{"compound": "In4SeS3", "system": "sheet", "method": "vdW-DF-C09", "CBM effective mass [m_e]": 0.23}
{"compound": "Au2Pd5V", "space_group": "I4/mmm", "method": "HSE06", "remark": "doubtful: it includes the strain energy of another functional's geometry", "heat of formation [eV per atom]": -0.23}
{"compound": "PdSeICl", "space_group": "P-1", "system": "ultrathin sheet, 1 layer", "method": "HSE06", "CBM depth below vacuum [eV]": 4.40}
{"compound": "Hg3SnSe4(110) surface", "space_group": "Pmn2_1", "system": "11.4 Å film", "method": "HISS+SOC", "valence band maximum below the vacuum level [eV]": 5.22}
{"compound": "NaCsSb", "space_group": "I4/mmm", "method": "PBEsol", "average volume per atom [Å³ per atom]": 40.6}
{"compound": "Zn3Cs2S4", "space_group": "Ibam", "system": "neutral Vac_Cs center, 36-atom cell", "method": "SOGGA11", "computed largest spacing between adjacent energy levels near the Fermi level [eV]": 3.564, "computed gap between the highest occupied and lowest unoccupied levels [eV]": 0.000}
{"compound": "chalcopyrite CuAlS2", "space_group": "I-42d", "expt.": "band gap = 3.5 eV (chalcopyrite, 298 K)", "method": "HSE06", "computed largest spacing between adjacent energy levels near the Fermi level [eV]": 3.188, "computed gap between the highest occupied and lowest unoccupied levels [eV]": 3.188}
{"compound": "InBi", "space_group": "P-6m2", "system": "(11-20) surface, 15.4 Å film", "method": "r²SCAN", "average nearest-neighbor distance ⟨dNN⟩ [Å]": 3.085, "film thickness (nucleus to nucleus) [Å]": 14.99, "shortest nearest-neighbor distance [Å]": 3.050}
{"compound": "Cu2GeTe3", "space_group": "Imm2", "system": "(010) surface, 18.8 Å film", "method": "LDA", "density of states within about 0.2 eV of the Fermi energy [states/eV per atom]": 0.208}
{"compound": "ZnSr4", "space_group": "Pm-3m", "system": "Ga_Zn center, 1 in 8", "method": "HSE06", "energy of substitution [eV]": -0.51}
{"compound": "MnOF2(010) surface", "space_group": "P2_1/c", "system": "4.9 Å film", "method": "r²SCAN", "largest single-site spin moment (m_max) [μB]": 3.946}
{"compound": "Co6Hf2B", "system": "(111) slab, about 9 Å thick (on the ordered crystal's own axes), with Ir for the outermost Co", "method": "PBEsol", "density of states within about 0.2 eV of the Fermi energy [states/eV per atom]": 0.847, "spin polarisation near the Fermi level [%]": 14.35, "largest single-site spin moment (m_max) [μB]": 0.411}
{"compound": "CuZnSc8Se2S4", "space_group": "C2/m", "method": "PBEsol", "average volume per atom [Å³ per atom]": 18.1}
{"compound": "Fe5B2", "space_group": "Cmmm", "method": "PBEsol", "bulk modulus B0 [GPa]": 237}
{"compound": "Ag2FeSc3", "space_group": "Cmmm", "method": "HSE06", "heat of formation [eV per atom]": -0.04}
{"compound": "Ga6Te5Se", "space_group": "Cm", "method": "r2SCAN+D4", "CBM effective mass [m_e]": 0.27}
{"compound": "ordered HgSe0.2Te0.8(100) surface", "space_group": "I-4", "system": "15.3 Å film", "method": "LDA", "CBM depth below vacuum [eV]": 4.58}
{"compound": "Nb3CoSb", "space_group": "P21/m", "method": "PBEsol", "average volume per atom [Å³ per atom]": 17.4}
{"compound": "NbZr2CN2(10-10) surface", "space_group": "P-3m1", "system": "11.1 Å film", "method": "r²SCAN", "E_surf [J/m²]": 2.45}
{"compound": "ordered In0.75Ga0.25As", "space_group": "Amm2", "system": "Ge_In center (site 2 of 4), 1 in 12", "method": "HSE06", "remark": "doubtful: it includes the strain energy of another functional's geometry", "energy of substitution [eV]": 1.43}
{"compound": "Nb2Ta4Si2C7P", "space_group": "Cm", "system": "middle pair", "method": "HISS", "remark": "doubtful: it includes the strain energy of another functional's geometry", "pair interaction energy E_int (negative values indicate attraction) [eV]": -2.468}
{"compound": "GaIr2Y5", "space_group": "Fmmm", "system": "Sn_Ga center, 1 in 4", "method": "r2SCAN+SOC", "density of states within about 0.4 eV of the Fermi energy [states/eV per atom]": 0.852}
{"compound": "Mg2Pd5Au5", "space_group": "C2/m", "method": "r²SCAN", "density of states within about 0.4 eV of the Fermi energy [states/eV per atom]": 0.356}
{"compound": "dibarium silicide (Ba2Si)", "space_group": "Pnma", "system": "(010) slab, 10.5 Å film", "method": "PBEsol", "E_surf [J/m²]": 0.51}
{"compound": "Mn4AlSnC2", "space_group": "P-6m2", "system": "(11-20) surface, 7.3 Å film", "method": "HISS", "remark": "not the ground state; doubtful", "WF [eV]": 4.15}
{"compound": "GaIrSc", "space_group": "Pnma", "method": "PBEsol", "bulk modulus B0 [GPa]": 146}
{"compound": "magnesium oxide (MgO)", "space_group": "Fm-3m", "system": "Pd_Mg center, 1 in 27", "method": "optB86b-vdW+U", "net μ_spin per cell [μB]": 1.999, "largest single-site spin moment (m_max) [μB]": 1.220}
{"compound": "PtPd3O2Cl4", "space_group": "C2/m", "method": "HSE06", "heat of formation [eV per atom]": -0.61}
{"compound": "NbZrCGe(11-20) surface", "space_group": "P-3m1", "system": "6.5 Å film", "method": "r2SCAN+rVV10", "density of states within about 0.2 eV of the Fermi energy [states/eV per atom]": 0.526}
{"compound": "In2AlSb3", "space_group": "Imm2", "system": "(010) surface, 13.6 Å film", "method": "r²SCAN", "E_surf [J/m²]": 0.46}
{"compound": "CoFeAs", "space_group": "P31m", "method": "EV93", "density of states within about 0.4 eV of the Fermi energy [states/eV per atom]": 0.868, "spin polarisation near the Fermi level [%]": -50.35, "largest single-site spin moment (m_max) [μB]": 2.353}
{"compound": "In2GeSTe2(100) surface", "space_group": "I4mm", "system": "8.4 Å film", "method": "vdW-DF2", "valence band maximum below the vacuum level [eV]": 4.65}